Calculated properties

crystal  symmetry  case  functional  remark  result
monoclinic AlGaB₂P₄(010) surface  No. 8  5.2 Å thick layer  hybrid DFT (HSE06)  -  IP 5.84 eV
trigonal Co₂Rh₇(101̄0) surface  No. 162  7.9 Å thick layer  hybrid DFT (HSE06)  not the ground state  net magnetic moment μ 1.01 Bohr magnetons per atom
Cd5Zn3S3Se5  P3m1  As substituting for S (site 1 of 3), 1 in 9  DFT-PBEsol  -  energy of substitution 2.04 eV
rhombohedral Al₄Ni₂CoIr  No. 166  Pd_Ir, 1 in every 4 substituted  hybrid DFT (HSE06)  -  mean density of states in a window of roughly ±0.4 eV centred on EF 0.213 states/eV per atom; electron spin polarization in an energy window around EF 13.73 %; net spin magnetisation per cell 9.942 μB; largest local magnetic moment (spin contribution) 1.587 μB
hexagonal SnCe(101̄0) surface  No. 194  3.8 Å thick layer  BEEF-vdW  doubtful: it includes the strain energy of another functional's geometry  surface energy per unit area 0.75 J/m2
Li2O  P42/mnm  (001) surface, 13.8 Å film  rigid-ion Morse (force field)  -  surface energy per unit area 1.04 J/m2
monoclinic CrV₃Nb₂W₂C₆  No. 6  -  DFT (r2SCAN)  doubtful: the cells may be in different spin or electronic states, so their differences needn't come from the stated change  mixing energy relative to WNbV₂C₃ and WNbCr₂C₃ in the R3m structure -14.08 meV atom⁻¹
V6GaPd  Pm-3  -  MACE-MPA-0 (machine-learned potential)  -  cell volume per atom 13.7 Å^3/atom
cubic Ba₄O₃  No. 215  -  MACE-MPA-0 (machine-learned potential)  -  formation enthalpy -2.14 eV/atom
cubic Mn₁₃Si₃  No. 221  neutral Si_Mn (site 2 of 4), silicon-rich, 32 atoms/cell  DFT-PBEsol  -  E_f -2.03 eV
rhombohedral Cu₃Ir₂(101̄1) surface  No. 166  9.2 Å thick layer  hybrid DFT (HSE06)  -  work function Φ 4.84 eV
Sr2Au3Zn4Al  P-4m2  neutral Au interstitial, 30-atom cell  r2SCAN+SOC  -  mean density of states in a window of roughly ±0.4 eV centred on EF 0.404 states/eV per atom
rhombohedral TiIn₂ZnO₆  No. 146  neutral v_O (3-fold site), 40-atom supercell  hybrid DFT (HSE06)  -  calculated width of the largest electronic gap close to EF 2.606 eV; calculated energy gap between occupied and unoccupied states 2.606 eV
hexagonal NiAgS₂(112̄0) surface  No. 194  5.0 Å thick layer  DFT-PBEsol  -  mean density of states in a window of roughly ±0.2 eV centred on EF 0.540 states/eV per atom
hexagonal SnCu₂Sr(112̄0) surface  No. 194  8.8 Å thick layer  hybrid DFT (HSE06)  -  calculated band gap 0.00 eV
orthorhombic Hg₂CdTe₃(110) surface  No. 22  9.0 Å thick layer  hybrid DFT (HSE06)  -  mean density of states in a window of roughly ±0.2 eV centred on EF 0.185 states/eV per atom